La₁₂Ni₆Sb (Im3̄, cubic), (100) slab, spin polarisation off by r²SCAN → surface energy σ 0.86 J m-2
hexagonal YGaO₃ (P6₃cm, hexagonal), (112̄0) slab by r²SCAN → IP 6.08 eV
calcium ferrate(VI) (I4₁/a, tetragonal), (112) slab by r²SCAN → surface energy σ 0.96 J m-2
CaMo6Te8 (R-3) by r2SCAN+rVV10 → maximum plasma frequency 1.21 eV, plasma frequency ratio (largest/intermediate) 1.0
Pb₂SeS (R3̄m, rhombohedral), temperature: 300 by Boltzmann equation in PBEsol → average lattice thermal conductivity at 300 K from the Boltzmann transport equation (PBEsol) 1.55 W/(m·K), smallest principal value of the PBEsol BTE lattice thermal conductivity tensor at 300 K 1.48 W/(m·K), κ_L,max/κ_L,min at 300 K from the PBEsol phonon BTE 1.14, mean relative phonon linewidth at 300 K (BTE, PBEsol) 6.34 %, ratio of off-diagonal to total phonon thermal conductivity at 300 K in a PBEsol BTE calculation 11.66 %
Zr₅AlSn₂ (I4/mcm, tetragonal), (110) slab by PBEsol → workfunction 4.32 eV
Cu₂ZnMn₃O₈ (P4₃32, cubic) by r2SCAN+U → thermal-conductivity-weighted median phonon mean free path Λ_50 at 300 K (Boltzmann transport, r2SCAN with Hubbard U) 71.1 nm, r2SCAN+U BTE 4ph share of heat-carrying phonon scattering at T = 300 K 4.8 %, ratio of polycrystalline (50 nm grains) to single-crystal lattice thermal conductivity at 300 K in r2SCAN+U 45.7 %
spinel cadmium indate (Fd3̄m, cubic) by r²SCAN → calculated band-gap energy 1.56 eV
TaRu₂ (Pnma, orthorhombic), (010) slab by r2SCAN+rVV10 → surface energy σ 3.31 J m-2
B20 cobalt monosilicide by r2SCAN-L → calculated band-gap energy 0.00 eV
orthorhombic ErVO₃ by r²SCAN → formation enthalpy -3.35 eV per atom
CuGePS (Pca21) by HSE06 → calculated direct band gap 1.57 eV, calculated band gap with SOC 1.26 eV
Na₅VO₅ (Pbcm, orthorhombic) by r²SCAN → magnetic moment per atom 0.00 μB per atom
CsSb₂S₄ (P1̄, triclinic) by r2SCAN+rVV10 → shear modulus 13 GPa, Young's modulus of elasticity 32 GPa
Aurivillius-phase strontium bismuth tantalate (Cmc2₁, orthorhombic), (110) slab by r²SCAN → surface energy σ 1.08 J m-2
Ba2Al2O5 (Pbca) by r²SCAN → Λ at κ_cum/κ_L = 0.5 (r2SCAN phonon BTE, 300 K) 11.0 nm, direction-averaged phonon thermal conductivity of the isotopically pure crystal at 300 K from the Boltzmann transport equation with r2SCAN 1.65 W/(m·K), four-phonon scattering fraction for heat-carrying modes at 300 K from the Boltzmann transport equation with r2SCAN 8.8 %